Calculated properties

Calculations on NaLiSc2F8 in Cmmm with r²SCAN yield a hole mass (along a) of 3.8 m_e, a hole mass (along c) of 6.4 m_e and a hole mass (along b) of 11 m_e.
With r²SCAN+rVV10, we obtain for InGaGeF6 in P3m1 a hole mass (in the ab plane) of 5.3 m_e and a hole mass (along c) of 9.6 m_e.